Calculated properties

1. Si(111):Br, reaction H(g) + Br* → HBr(g) (abstraction by a radical) at a surface Si atom, in-plane supercell area 1.15 nm²: r2SCAN+rVV10 zero-point vibrational energy (ZPVE) correction to the adsorption energy of the reactant before it reacts 0.13 eV, ZPE contribution to the overall reaction energy, with reactants and products both at infinite separation 0.13 eV